{"compound": "FePd", "space_group": "R-3m", "method": "MACE-MPA-0 (machine-learned potential)", "remark": "without LO-TO splitting", "highest-frequency Γ mode without LO–TO splitting [cm^-1]": 225}
{"compound": "α-CdSO4", "system": "Sb(Cd) center, 1 in 4", "method": "PBE", "theoretical max. energy gap near EF [eV]": 3.071, "theoretical energy gap between occupied and unoccupied states [eV]": 0.000}
{"compound": "RuCuAl4", "space_group": "I422", "method": "PET-OMAD-S (machine-learned potential)", "min. optical phonon freq. at Γ (imag. as negative) [cm^-1]": 142.4}
{"compound": "Cs6KRbBr4I4", "space_group": "C2/m", "method": "r²SCAN+D3(BJ)-ATM", "remark": "doubtful: it includes the strain energy of another functional's geometry", "energy of mixing ΔE_mix (reference states: Cs3RbBr2I2 and Cs3KBr2I2, both in space group R-3m) [meV atom⁻¹]": 0.368}